Simulation summary

compound, symmetry, system, functional, result
W4IrPtNi2Al8, Fmm2, -, r²SCAN, electronic density of states near the Fermi level (within about 0.4 eV) 0.455 states/eV per atom
Fe₃Co₃Ni₄, "P3m1, #156", -, r²SCAN, computed VBM–CBM gap 0.00 eV
Y₃ZnGa₂, "I4/mmm, #139", (001)-plane biaxial strain: -3%, GGA-PBEsol, atomic volume 21.4 Å³/atom
PtCu₃, "Pmm2, #25", "ε_[010] = -3%, uniaxial", optB88-vdW, electronic density of states near the Fermi level (within about 0.2 eV) 0.308 states/eV per atom; average vF 6.545 10⁵ m/s